formula	symmetry	system	method	remark	result
wurtzite zinc oxide	P6₃mc, #186	O-site P (P_O), charge -1, atom: P with 4 Zn at 2.21 Å, part of the defect	r²SCAN	-	ground-state Bader charge of P -0.95 e
silicon	Fd3̄m, #227	(100) cleavage through a layer of substitutional P on Si sites, Γ_P = 1.69 nm⁻² (1 per 4 primitive 2D cells), cell charge q = 0, cleavage between atomic planes spaced by 1.36 Å, pre-cleavage state with P in the host	r²SCAN	-	Bader charge on P -1.47 e; nearest P–Si separation 2.346 angstrom; length increase ΔL perpendicular to the sheet -0.08 angstrom
4H-silicon carbide	P6₃mc, #186	P–vacancy complex (P_C–V_C), 4H polytype, charge -1, on the C site with 4 Si at 1.88 to 1.90 Å, atom: P with 4 Si at 2.15 to 2.28 Å, part of the defect	r²SCAN	-	ground-state Bader charge of P -1.93 e
amorphous W₂N with one added P atom	-	optimized from starting points in the largest free-volume pockets, avg. over sites	r²SCAN	a learned potential made the glass	Bader effective charge of P at the easiest hop's saddle, positive for electron loss -0.60 e; Bader volume of P at the saddle point of the lowest-barrier hop 15.6 Å^3; P magnetic moment at the saddle point of the easiest hop 0.0 Bohr magnetons; first-neighbor distance of P at the saddle of the hop with the lowest activation energy 2.24 angstrom